DFT results

Calculations on Ta5Fe (101) (space group P4/mmm, #123) (12.1 Å slab) with r²SCAN+rVV10 (remark: doubtful: it includes the strain energy of another functional's geometry) yield a surface energy of 3.2 J/m².